Computed values

At the PBEsol+DMFT level, C14 HfFe2 (P63/mmc) shows a maximum PM-phase persistent d-shell moment of 0.935 Bohr magnetons, a maximum short-time (τ = 0) d-shell moment of 2.028 Bohr magnetons and a m*/m_band of 2.131.
At the r²SCAN level, tetragonal Zn5SSe4 (I-4, No. 82) shows a second-order elastic constant C44 of 44.03 GPa, a ν_VRH of 0.298, a polycrystalline P-wave velocity of 4.656 km s⁻¹, a speed of sound (shear waves, polycrystal) of 2.497 km s⁻¹ and a Debye temperature (elastic) of 296.7 K.
At the r2SCAN+SOC level, V5S4 (I4/m) shows a density of states N(E) averaged over approximately E_F ± 0.4 eV of 0.595 states/eV per atom.
At the r²SCAN level, tetragonal Fe2Co4CGe2 (I4/mmm, No. 139) shows a density of states N(E) averaged over approximately E_F ± 0.2 eV of 0.691 states/eV per atom.
According to TASK, Ga substituting for Zn in ZnBr2 (P42/nmc) (1 in 8) has a total magnetic moment per cell of 1 Bohr magnetons and a maximum spin magnetic moment on a single atom of 0.360 Bohr magnetons.
At the HSE06 level, monoclinic KGeF3 (P2_1/m, No. 11) shows a calculated widest DOS gap near the Fermi level E_F of 4.598 eV and a calculated HOMO-LUMO gap of 4.598 eV.
According to r²SCAN, TaNbWMo (P4mm) has an a-axis length of 3.219 angstrom, a cell parameter along the c axis of 6.456 angstrom, a D_calc of 13.74 g/cm3, a ⟨d_NN⟩ of 2.787 angstrom and a minimum interatomic distance of 2.784 angstrom. In the lab, TaNbWMo (bcc, Im-3m) shows a density of 13.75 g/cm³ (as-cast, near-equiatomic).
According to PBEsol, the (11-20) surface plane of trigonal GaAl3N3As (P3m1, No. 156) (6.5 Å thick film) has a specific surface energy of 0.81 J/m2.
At the HSE06 level, LaY2Mn4Sn4 (Immm) shows a magnetic moment per atom of 1.50 μ_B/atom.
At the r2SCAN+rVV10 level, tetragonal FeCo2Pt (P4/mmm, No. 123) shows a density of states N(E) averaged over approximately E_F ± 0.4 eV of 0.704 states/eV per atom, an electron spin polarization in an energy window around E_F of -66.06 % and a maximum spin magnetic moment on a single atom of 3.160 Bohr magnetons.
According to SOGGA, a neutral interstitial H atom (H(i)) in tetragonal Mn2Au9Ag (P4/mmm, No. 123) (cell size N_atoms = 24) (remark: not the ground state) has a density of states N(E) averaged over approximately E_F ± 0.4 eV of 0.431 states/eV per atom, an electron spin polarization in an energy window around E_F of -35.99 %, a total magnetic moment per cell of 17.88 Bohr magnetons and a maximum spin magnetic moment on a single atom of 4.108 Bohr magnetons.
At the vdW-DF3-opt1 level, a Ni-for-Co substitution (Ni(Co)) (14-fold site) in triclinic Ru2RhCo2Al5 (P1, No. 1) (1 out of 6) shows a density of states N(E) averaged over approximately E_F ± 0.4 eV of 0.441 states/eV per atom.
At the PBEsol level, Pb substituting for Ti in NiAs-type TiSe (P63/mmc) (1 in 18) shows a density of states N(E) averaged over approximately E_F ± 0.4 eV of 0.682 states/eV per atom.
At the r2SCAN+SOC level, the (11-20) surface plane of rhombohedral GeSi3C (R-3m, No. 166) (7.2 Å thick film) shows a density of states N(E) averaged over approximately E_F ± 0.2 eV of 0.238 states/eV per atom.
According to r2SCAN+D3(BJ), a neutral Pt monovacancy (v(Pt)) in triclinic VPt2S4Te2 (P-1, No. 2) (cell size N_atoms = 36) (remark: doubtful) has an electron spin polarization in an energy window around E_F of 13.66 % and a total magnetic moment per cell of 3.942 Bohr magnetons.
At the HSE06 level, the (010) surface plane of monoclinic Fe3Si4 (C2/m, No. 12) (7.2 Å thick film) shows a calculated VBM–CBM gap of 0.00 eV.